First-principles data

| Compound | System | Functional | Result |
|---|---|---|---|
| aqueous SiF-Si at a corner of a ten-atom cage cut from silicon and capped with H, as on a (111) face | before any attack on the bond shown by the dash | ωB97M-V/SMD//B3LYP-D4 | Si-Si Wiberg bond order (bond to the leaving group) 0.96; partial charge on the central Si from IAO population analysis 0.58 e; IAO charge q(Si) of the leaving atom 0.20 e; E(HOMO) -9.364 eV; lowest unoccupied molecular orbital (LUMO) energy (state may be diffuse) -0.008 eV |
| second transition state in the aqueous cleavage of the Si-Si bond of Si(SiH3)(OH)2-SiH3 (a cluster model of silicon) by H2F3⁻ | 3 further explicit waters, etchant at 1 mol/L, associative path; at this point: Si-Si breaks and 4 H transfers | ωB97M-V/SMD//B3LYP-D4 | Si-Si Wiberg bond order (bond to the leaving group) 0.07; partial charge on the central Si from IAO population analysis 1.56 e; IAO charge q(Si) of the leaving atom -0.29 e |